{"formula": "Al4AsPSb2", "sg": "P1", "xc": "PBE", "average electron effective mass [m₀]": 0.19}
{"formula": "Zr₂HfS₆", "sg": "P3̄m1", "xc": "optB88-vdW", "average electron effective mass [m₀]": 0.65}
{"formula": "AlCu₂ScO₄", "sg": "C2/m", "xc": "MACE-MPA-0 (machine-learned potential)", "Hill-averaged shear modulus G_H [GPa]": 59.15, "Hill Young's modulus E_H [GPa]": 156.7, "Poisson's ratio (Voigt–Reuss–Hill average)": 0.325, "polycrystalline longitudinal sound velocity [km/s]": 6.987, "polycrystalline shear wave velocity [km/s]": 3.558, "Debye temperature (elastic) [K]": 523.1}
{"formula": "SnZr₂SrBa₂O₉", "sg": "P3m1", "case": "+2% biaxial strain in the (0001) plane, other dimensions held", "xc": "GLLB-SC", "computed band gap [eV]": 6.52}
{"formula": "Lu2O3", "sg": "R3m", "xc": "PET-OMat-S+D3(BJ) (machine-learned potential)", "softest optical mode frequency at q = 0 (negative if unstable) [1/cm]": 76.65}
{"formula": "HfFe₂BaO₆", "sg": "P4/mmm", "xc": "PBE", "cell volume per atom [Å³/atom]": 11.1}
{"formula": "Ge2SiN4", "sg": "P21/m", "case": "+1.5% biaxial strain in the (001) plane, other dimensions held", "xc": "PBEsol", "strain energy E_s [meV per atom]": 7.441, "mean in-plane stress σ_∥ (positive = tensile) [GPa]": 6.854}
{"formula": "GaAlN2", "sg": "P3m1", "case": "+0.5% biaxial strain in the (0001) plane", "xc": "PBE", "lattice constant a [Å]": 3.189, "unit-cell parameter c [Å]": 5.134, "crystallographic density D_x [g cm⁻³]": 4.580, "average distance from each atom to its closest neighbor [Å]": 1.927, "shortest center-to-vertex distance in the Ga coordination polyhedron [Å]": 1.958, "distance from gallium to the furthest atom in its first coordination sphere [Å]": 1.987}
{"formula": "molybdenum ditelluride", "case": "2D sheet, +2.4% biaxial strain in its plane", "xc": "r2SCAN", "remark": "without LO-TO splitting", "top zone-centre optical mode [1/cm]": 287}
{"formula": "Sr2TiSnO6", "sg": "I4/m", "case": "at 2 GPa", "xc": "PBE", "static relative permittivity": 32.5}
{"formula": "CuAu₂", "sg": "P3̄m1", "case": "-0.75% biaxial strain in the (0001) plane", "xc": "r2SCAN+D4", "DOS within ~0.2 eV of E_F [states/eV per atom]": 0.272, "⟨v_F⟩ [10⁵ m/s]": 12.17}
{"formula": "HfAl₂PbO₆", "sg": "P4/mmm", "case": "at 2 GPa", "xc": "HSE06@PBE", "computed band gap [eV]": 3.48}
{"formula": "ordered Ta₀.₈Nb₀.₂C", "sg": "R3̄m", "case": "-1.5% biaxial strain in the (0001) plane", "xc": "PBE", "DOS within ~0.2 eV of E_F [states/eV per atom]": 0.344, "strain energy E_s [meV per atom]": 9.940, "mean in-plane stress σ_∥ (positive = tensile) [GPa]": -9.573}
{"formula": "Zr₂SrBaO₆", "sg": "Amm2", "case": "-1% biaxial strain in the (001) plane", "xc": "PBEsol", "lattice constant a [Å]": 8.234, "cell parameter along the b axis [Å]": 5.825, "unit-cell parameter c [Å]": 5.945, "crystallographic density D_x [g cm⁻³]": 5.864, "average distance from each atom to its closest neighbor [Å]": 2.199, "shortest center-to-vertex distance in the Zr coordination polyhedron [Å]": 2.039}
{"formula": "RuZnP₂", "sg": "R3m", "xc": "vdW-DF", "ΔE_f [eV per atom]": -0.12}
{"formula": "ordered CoGe₀.₂₅Si₀.₇₅", "sg": "R3", "case": "-2% biaxial strain in the (10-10) plane", "xc": "PBEsol", "unit-cell parameter c [Å]": 7.558, "crystallographic density D_x [g cm⁻³]": 7.663, "average distance from each atom to its closest neighbor [Å]": 2.288, "shortest center-to-vertex distance in the Ge coordination polyhedron [Å]": 2.310, "distance from germanium to the furthest atom in its first coordination sphere [Å]": 2.776, "strain perpendicular to the (101̄0) plane [%]": 1.678}
{"formula": "CoPt₃SiGe₃", "sg": "Pm", "xc": "PET-OMat-S (machine-learned potential)", "K_0 [GPa]": 152}
{"formula": "cubic perovskite potassium bismuthate", "xc": "PW91", "DOS within ~0.2 eV of E_F [states/eV per atom]": 0.426}
{"formula": "Ti₃GeO₈", "sg": "Cm", "case": "+1.5% biaxial strain in the (100) plane", "xc": "rigid-ion Morse (force field)", "cell volume per atom [Å³/atom]": 11.2}
{"formula": "InScSe₃", "sg": "Cm", "xc": "PBEsol", "ΔE_f [eV per atom]": -1.10}
{"formula": "MoSnS₄", "case": "2D sheet, -1% biaxial strain in its plane", "xc": "RPBE", "DOS within ~0.2 eV of E_F [states/eV per atom]": 0.361}
{"formula": "CuPb₂TeO₆", "sg": "I4/m", "case": "-1% biaxial strain in the (001) plane", "xc": "r2SCAN", "remark": "doubtful", "hole effective mass m_h* harmonically averaged over directions [m₀]": 1.097}
{"formula": "Sn₂GaY₂Sb", "sg": "Amm2", "xc": "PET-OMAD-S (machine-learned potential)", "cell volume per atom [Å³/atom]": 24.6}
{"formula": "CuPt-ordered GaP₀.₅As₀.₅", "xc": "PBEsol", "softest optical mode frequency at q = 0 (negative if unstable) [1/cm]": 68.63}